Crystal & Symmetry & Case & Functional & Magnetic moment [μB per atom] \\
\hline
Sr2NiO4 & I4/mmm & spins ferromagnetic & sX-LDA & 0.00 \\
Fe$_{3}$B$_{2}$ & P4/mbm & at 6 GPa & TASK & 1.44 \\